Calculated properties

The Er_Ca defect in fluorite CaF₂ was studied in DFT-r2SCAN, where its Bader charge of the Er atom (defect charge +1) equals 2.39 e. Al(CH3CH(CH2)CH3)3 adsorbed on Al/Sc-terminated Al3Sc(111) precovered with 2.0 Me-amd per nm² (2.03 nm² cell, Me-amd: N,N'-dimethylacetamidinate) was studied in r2SCAN+rVV10//rev-vdW-DF2 (remark: the same calculation in rev-vdW-DF2 missed its lab check on clean surfaces), where its adsorption energy (negative if bound) equals -0.66 eV and its change in adsorption energy from the clean surface (positive if weaker) equals 0.93 eV. Within PBEsol on HSE06 geometries, B on Si's site next to Mg on Si's site in beta-Si3N4 [P63/m] (charge -2, spin 1/2, about Cs symmetry, nucleus: N with 1 B at 1.56 Å, 1 Si at 1.74 Å and 1 Mg at 2.00 Å, with the most spin) is found to have an isotropic ¹⁴N hyperfine coupling a of 18.2 MHz, an axial ¹⁴N hyperfine coupling b (A∥ = a + 2b) of 31.7 MHz, a quadrupole coupling eQVzz/h of ¹⁴N of 4.08 MHz and a net spin on the atom (in its Voronoi cell) of 0.659 electrons. Within HSE06 on r2SCAN geometries, an O atom (bonded to 1 In and 4 Zn; to 1 In and 3 Zn without the defect; 3.79 Å from the defect) at an O vacancy holding one H (charge +1; as H on metal; the missing O was bonded to 3 In and 2 Zn; nearest metals Zn at 1.9 Å, In at 2.1 Å, In at 2.5 Å, In at 2.7 Å and Zn at 2.7 Å) in amorphous InZnO_x (In/Zn = 1/2) (remark: such values missed their lab check; a learned potential made the glass) is found to have a quadrupole coupling C_Q of ¹⁷O of 2.05 MHz. Within HSE06 (partly with r2SCAN force constants) + T-matrix and Boltzmann transport, the Znᵢ defect in 4H-SiC (4H phase, neutral defect, orientational average) (remark: the same calculation in r2SCAN missed its lab check; from a small supercell, whose images affect the defect strongly) is found to have a threshold defect concentration (lowering the lattice thermal conductivity at 300 K by 10%) of 2.2e+18 cm⁻³ and a threshold defect concentration (lowering the lattice thermal conductivity at 300 K by 50%) of 3.8e+19 cm⁻³. Within r2SCAN+rVV10//rev-vdW-DF2, CCHC* → CHC* + C* on N-precovered Rh(111) (6.0 N/nm²) (surface cell area 1.01 nm²) (remark: the same calculation in rev-vdW-DF2 missed its lab check on clean surfaces' barriers; the layer has a lower arrangement that the search missed; the slab's lower magnetic state isn't used) is found to have an activation barrier from the adsorbed reactant of 1.60 eV, a reverse activation barrier from the separately adsorbed products of 0.95 eV and an energy of the transition state less that on the clean surface, both relative to the gas of 1.41 eV. Within DFT-r2SCAN, vacancy-mediated migration of Pd in IrO₂ [#136] (substituting for Ir, as a complex with a vacant Ir site) (remark: not checked against measurements; a structure wasn't relaxed in its final electronic state; activation energies built on it missed their lab check) is found to have a migration barrier (along [110]) of 4.57 eV, a upper bound on the migration barrier (in all three dimensions) of 4.62 eV and a top of the highest hop in which the guest moves (above the lowest guest-vacancy pair) of 3.45 eV. the elementary step Al(CH₃)₃(ads) + CuI(ads) → Al(CH₃)₃I(ads) + Cu(ads) on η2-CuAl(001) (Al/Cu termination, axes b < c < a) was studied in harmonic transition-state theory on optB88-vdW//rev-vdW-DF2 (remark: the same calculation in rev-vdW-DF2 missed its lab check on barriers; further bonds break past the saddle), where its log10 of the forward rate constant in s⁻¹ (200 °C, per site at unit coverages) equals -1.1, its log10 of the forward rate constant in s⁻¹ (300 °C, per site at unit coverages) equals 1.0, its log10 of the forward rate constant in s⁻¹ (400 °C, per site at unit coverages) equals 2.5 and its log10 of the backward rate constant in s⁻¹ (300 °C, per site at unit coverages) equals 6.1. Within r2SCAN + one-dimensional multiphonon theory with HSE06 coupling, the Fe_Ti defect in rutile TiO₂ [#136] (total spin moment of 5 μB in the -1 charge state and 4 μB in the -2 charge state) (remark: depends on the cell's size; the host also self-traps holes; other routes probably dominate; depends on where the coupling is taken; such values missed their lab check badly, and real capture can be far faster) is found to have a direct multiphonon capture cross-section at 300 K (hole capture at charge -2) of 1.1e-23 cm². Within DFT-r2SCAN, the recoil ejection of HCl from the surface of initially bare α-quartz SiO2(0001), closed by siloxane bridges, then modified (added HCl: 7.0 per nm²) (kick along the outward normal to the group HCl as a whole, which has no covalent bonds to the surface and whose Cl is outermost, 1.44 nm² cell at 0 K) (remark: not checked against measurements) is found to have a frozen-atom removal energy (to take neutral HCl far away with every atom frozen) of 0.26 eV. An O atom (bonded to 3 Ga; 2.92 Å from the defect) at an O vacancy holding one H (charge -1; as H on metal; the missing O was bonded to 3 Ga; nearest metals Ga at 1.8 Å, Ga at 1.8 Å, Ga at 2.6 Å, Ga at 3.4 Å and Ga at 3.5 Å) in amorphous InGaO_x (In/Ga = 1/5) was studied in DFT-r2SCAN (remark: such values missed their lab check; a learned potential made the glass; metals trap two of the electrons, and in HSE06 such forms are almost never as stable as charge +1; includes a lasting rearrangement of the glass), where its quadrupole coupling C_Q of ¹⁷O equals 5.72 MHz and its field-gradient asymmetry η equals 0.52. An O atom (bonded to 1 In and 2 Ga at 1.83 to 2.06 Å) in amorphous InGaZnO_x (In/Ga/Zn molar ratio 2/3/1) (melt-quench model no. 3, without defects) was studied in r2SCAN with semicore states (remark: such values missed their lab check; a learned potential made the glass), where its quadrupole coupling C_Q of ¹⁷O equals 5.21 MHz. Ir(CH₂CHCH₂)₃(ads) → Ir(CH₂CHCH₂)₂(CH₂CCH₂)(ads) + H(ads) on Ir(111) at a NH precoverage of 5.6 nm⁻² (surface cell area 1.61 nm²) was studied in r2SCAN+rVV10//rev-vdW-DF2 (remark: the same calculation in rev-vdW-DF2 missed its lab check on clean surfaces' barriers; the layer has a lower arrangement that the search missed; the search may have missed a lower arrangement of the layer), where its activation barrier from the adsorbed reactant equals 0.79 eV. Within DFT-r2SCAN, an additional S atom in a-TiSi (single cell, lowest-energy configuration, local environment Ti (2.39, 2.41, 2.45, 2.46, 2.46, 2.48 Å)) (remark: a most stable site has a host atom moved to another place, and a lower one may have been missed; a learned potential made the glass) is found to have a Bader charge of S of -1.50 e, a rough partial volume of S of 12.0 Å³ and a largest displacement of a host atom (one of Si) of 3.50 Å. An ordered monolayer of the carboxylic acid C19H38O2 (R-COOH → RCOO* + H*, R = octadecyl, H* on a surface anion) on β-Ga₂O₃, clean (010) surface (areal density 1.46 nm⁻², 1-molecule supercell) was studied in rev-vdW-DF2, where its number of gauche bonds in the tails equals 0 per cell, its mean number of bonds to the surface equals 2 per molecule and its mean bond length from the molecule's O to the surface's Ga equals 1.94 Å. Pt(CH₃)₂(cod) + SiH₂Cl₂ → Pt(SiHCl₂)(CH₃)(cod) + CH₄ in the gas phase (cod = 1,5-cyclooctadiene) (cod: 1,5-cyclooctadiene) was studied in ωB97M-V//ωB97X-D3(BJ), where its Eckart tunneling factor at the highest transition state (100 °C) equals 1, its Eckart tunneling factor at the highest transition state (200 °C) equals 1, its Eckart tunneling factor at the highest transition state (300 °C) equals 1 and its Eckart tunneling factor at the highest transition state (400 °C) equals 1. A free-standing 0.56 nm diameter [100] nanowire of Mo₃Al [#223] (8-atom Al₂Mo₆ repeat unit) was studied in PBEsol + non-self-consistent spin-orbit coupling on rescaled r2SCAN geometries, where its density of states at the Fermi level equals 0.697 states/(eV atom). Within DFT-HSE06, a S_As-V_Ga pair in GaAs (charge -1, spin 1/2, about Cs symmetry, nucleus: Ga with 4 As at 2.43 to 2.48 Å, 2.43 Å from the atom with the most spin, mean of 2 alike) (remark: rough, as it's sensitive to the k-mesh; the isotropic part lacks core polarization) is found to have an isotropic ⁶⁹Ga hyperfine coupling a of -34.7 MHz and an axial ⁶⁹Ga hyperfine coupling b (A∥ = a + 2b) of 2.26 MHz. Within ωB97M-V/SMD//B3LYP-D4, the aqueous reaction H2O2 + Al(NH2)2(NH3)(NHAl(NH2)2(NH3)) → Al(NH2)2(NH3)(OOH) + Al(NH2)3(NH3) (undissociated molecules at 1 mol/L in pure water, no explicit solvent) (remark: checked against only a few measurements) is found to have a Gibbs energy of reaction at 25 °C of -46.4 kJ/mol and an electronic energy of reaction of -30.0 kJ/mol. Within a mean-field microkinetic model on rev-vdW-DF2 (worse than guessing on published processes), thermal ALD of ZrAl3 on Al-terminated D023-ZrAl3(110) from ZrCl4, then AlH3(N(CH3)3) (doses: 10 Pa for 2 s then 100 Pa for 10 s, with 5 s purges) (remark: this model missed its lab check; some by-products' volatility is assumed; the cycles deposit an excess of the co-reactant's metal, off the film's composition; the co-reactant alone keeps depositing its own metal) is found to have a net Al growth per cycle (200 °C) of 5.8e+06 atoms/nm², a net Zr growth per cycle (200 °C) of 0.16 atoms/nm², a net Al growth per cycle (300 °C) of 1.2e+07 atoms/nm² and a net Zr growth per cycle (300 °C) of 2.4 atoms/nm². Within transition-state theory on RPBE//r2SCAN+rVV10, the reaction SiH2CH3* + H* → SiH2* + CH4(g) (elimination from an adsorbed fragment; the group's CH3 leaves with the other site's H) at the two atoms of one dimer (Ge-SiH2CH3 and Ge-H) on Ge(001)-(2×1) with all other surface sites capped by H (2.56 nm² surface cell) (remark: not checked against measurements) is found to have a log10 of the rate constant of crossing the barrier in s⁻¹ (from the start of the path, 300 °C) of -8.0, a log10 of the rate constant of crossing the barrier in s⁻¹ (from the start of the path, 400 °C) of -4.9 and a log10 of the rate constant of crossing the barrier in s⁻¹ (from the start of the path, 500 °C) of -2.6. a shorted capacitor of tetragonal (P4mm) PbZr0.5Ti0.5O3 (001) between Ni(001) electrodes (17 cation planes thick, ending in PbO, ordered alloy, fcc Ni strained to fit the film, single domain) was studied in PBEsol on r2SCAN+rVV10 geometries (remark: not checked against measurements; an interface reacted), where its out-of-plane electric field in the film (negative if it opposes the polarization) equals -0.5 MV/cm. Within HSE06-D3(BJ)//r2SCAN+rVV10, the reaction ZrI2* + F* + SiI4(g) → ZrI3* + SiFI3(g) at the added Zr atom (originally bonded to 6 F) on β-ZrF₄(100) with one extra ZrF₄ unit (1.54 nm² surface cell) (remark: not checked against measurements) is found to have a reaction energy of the ligand's uptake of -0.16 eV. the gas-phase dissociation InH(NMe2)2⁺ → InH(NMe2) + NMe2⁺ (rearranged) was studied in ωB97M-V//ωB97X-D3(BJ) (remark: not checked against measurements), where its dissociation energy at 0 K equals 1.12 eV.